Calculated properties

We ran r2SCAN+rVV10 on Mn_W in tungstenite (WS2) [P63/mmc, No. 194] and found that its Mn–S nearest-neighbour bond length for charge 0 is 2.29 Å, its Mn displacement from the ideal lattice site, charge state 0 is 0.12 Å, its Mn–S nearest-neighbour bond length for charge -1 is 2.30 Å, its Mn displacement from the ideal lattice site, charge state -1 is 0.12 Å, its Mn–S nearest-neighbour bond length for charge -2 is 2.27 Å and its Mn displacement from the ideal lattice site, charge state -2 is 0.24 Å.